Simulation summary

We ran hybrid DFT (HSE06) on Ru$_{2}$Zn$_{5}$Ca$_{3}$O$_{12}$ (R32, no. 155) and found that its highest spin moment of any atom is 1.552 μB. We ran hybrid DFT (HSE06) on MnBa$_{3}$Sb$_{2}$O$_{6}$ (P$\bar{3}$, no. 147) and found that its highest spin moment of any atom is 4.365 μB. We ran DFT (r2SCAN) on the (110) surface of TaCoBaO$_{5}$ (C2/c, no. 15) (film thickness 10.6 Å) and found that its highest spin moment of any atom is 2.819 μB. When SnFeLa$_{2}$O$_{6}$ (R$\bar{3}$, no. 148) is calculated with BEEF-vdW (remark: not the ground state), the highest spin moment of any atom is 3.553 μB. When VMg$_{2}$I$_{6}$ (P$\bar{1}$, no. 2) is calculated with DFT-LDA, the highest spin moment of any atom is 2.789 μB. When Cr$_{3}$KS$_{5}$ (C2/m, no. 12) is calculated with SCAN+rVV10 (remark: not the ground state), the highest spin moment of any atom is 2.991 μB. When the (010) surface of FeAs4 (C2/m) (11.2 Å film) is calculated with DFT (r2SCAN), the highest spin moment of any atom is 2.789 μB. We ran N12 on Mn$_{2}$GaLiO$_{6}$ (R3, no. 146) and found that its highest spin moment of any atom is 2.655 μB.